compound & symmetry & case & theory & computed band gap [eV] \\
\hline
ScCdAsSe & R3m & lattice parameters set to CdYAsSe values & r2SCAN meta-GGA & 1.8 \\
ordered Mg$_{0.75}$Zn$_{0.25}$Se & Amm2 & - & HSE06 hybrid DFT & 3.0 \\